Computed values

Calculations on Zr3Zn3Al2 in Cmcm with r2SCAN meta-GGA yield an imaginary part of the interband dielectric function at 3 eV of 12 and an imaginary part of the interband dielectric function at 5 eV of 12. Calculations on lanthanum iridium platinum silicide (La₂IrPt₃Si₄) in P4̄m2, No. 115 with r2SCAN meta-GGA yield an imaginary part of the interband dielectric function at 3 eV of 14 and an imaginary part of the interband dielectric function at 5 eV of 9.7. Calculations on SnSbF₆ in Fm3̄m, No. 225 with r2SCAN meta-GGA yield an imaginary part of the interband dielectric function at 0.5 eV of 0.00, an imaginary part of the interband dielectric function at 0.75 eV of 0.00, an imaginary part of the interband dielectric function at 1 eV of 0.00, an imaginary part of the interband dielectric function at 1.25 eV of 0.00, an imaginary part of the interband dielectric function at 1.5 eV of 0.00 and an imaginary part of the interband dielectric function at 2 eV of 0.01. With r2SCAN meta-GGA, we obtain for Hf3Au2In3 in P-62m an imaginary part of the interband dielectric function at 3 eV of 15 and an imaginary part of the interband dielectric function at 5 eV of 9.5. Calculations on VMnAl intermetallic in P4/nmm, No. 129 with r2SCAN meta-GGA yield an imaginary part of the interband dielectric function at 0.5 eV of 45, an imaginary part of the interband dielectric function at 0.75 eV of 42, an imaginary part of the interband dielectric function at 1 eV of 23, an imaginary part of the interband dielectric function at 1.25 eV of 23, an imaginary part of the interband dielectric function at 1.5 eV of 23 and an imaginary part of the interband dielectric function at 2 eV of 25. With r2SCAN meta-GGA, we obtain for SrPd2GaSb in P4/nmm an imaginary part of the interband dielectric function at 0.5 eV of 49, an imaginary part of the interband dielectric function at 0.75 eV of 48, an imaginary part of the interband dielectric function at 1 eV of 31, an imaginary part of the interband dielectric function at 1.25 eV of 20, an imaginary part of the interband dielectric function at 1.5 eV of 16 and an imaginary part of the interband dielectric function at 2 eV of 9.1. With r2SCAN meta-GGA, we obtain for titanium tungsten molybdenum boride (Ti₃W₂MoB₄) in Amm2, No. 38 an imaginary part of the interband dielectric function at 0.5 eV of 52, an imaginary part of the interband dielectric function at 0.75 eV of 28, an imaginary part of the interband dielectric function at 1 eV of 28, an imaginary part of the interband dielectric function at 1.25 eV of 31, an imaginary part of the interband dielectric function at 1.5 eV of 26 and an imaginary part of the interband dielectric function at 2 eV of 26. With r2SCAN meta-GGA, we obtain for LaFeAl9 in P63/mmc an imaginary part of the interband dielectric function at 0.5 eV of 85, an imaginary part of the interband dielectric function at 0.75 eV of 67, an imaginary part of the interband dielectric function at 1 eV of 58, an imaginary part of the interband dielectric function at 1.25 eV of 48, an imaginary part of the interband dielectric function at 1.5 eV of 44 and an imaginary part of the interband dielectric function at 2 eV of 31. Calculations on ZrTiNb intermetallic in C2/m, No. 12 with r2SCAN meta-GGA yield an imaginary part of the interband dielectric function at 0.5 eV of 123, an imaginary part of the interband dielectric function at 0.75 eV of 84, an imaginary part of the interband dielectric function at 1 eV of 56, an imaginary part of the interband dielectric function at 1.25 eV of 42, an imaginary part of the interband dielectric function at 1.5 eV of 32 and an imaginary part of the interband dielectric function at 2 eV of 23. Calculations on calcium hafnium tantalum nitride (Ca₃Hf₂TaN₆) in C2/m, No. 12 with r2SCAN meta-GGA yield an imaginary part of the interband dielectric function at 3 eV of 5.1 and an imaginary part of the interband dielectric function at 5 eV of 3.4. With r2SCAN meta-GGA, we obtain for NbFe₅ intermetallic in F4̄3m, No. 216 an imaginary part of the interband dielectric function at 3 eV of 19 and an imaginary part of the interband dielectric function at 5 eV of 9.3. With r2SCAN meta-GGA, we obtain for Pd₃Zn intermetallic in I4/mmm, No. 139 an imaginary part of the interband dielectric function at 3 eV of 11 and an imaginary part of the interband dielectric function at 5 eV of 5.3. With r2SCAN meta-GGA, we obtain for Nb₂Rh₃Pt intermetallic in Cmmm, No. 65 an imaginary part of the interband dielectric function at 3 eV of 30 and an imaginary part of the interband dielectric function at 5 eV of 9.8. Calculations on Hf₃Ru₄Sn intermetallic in Pmmm, No. 47 with r2SCAN meta-GGA yield an imaginary part of the interband dielectric function at 0.5 eV of 31, an imaginary part of the interband dielectric function at 0.75 eV of 27, an imaginary part of the interband dielectric function at 1 eV of 22, an imaginary part of the interband dielectric function at 1.25 eV of 24, an imaginary part of the interband dielectric function at 1.5 eV of 26 and an imaginary part of the interband dielectric function at 2 eV of 19. With r2SCAN meta-GGA, we obtain for HfTiPd4 in C2/m an imaginary part of the interband dielectric function at 3 eV of 22 and an imaginary part of the interband dielectric function at 5 eV of 12. Calculations on Sc₃Bi intermetallic in I4/mmm, No. 139 with r2SCAN meta-GGA yield an imaginary part of the interband dielectric function at 3 eV of 13 and an imaginary part of the interband dielectric function at 5 eV of 7.9.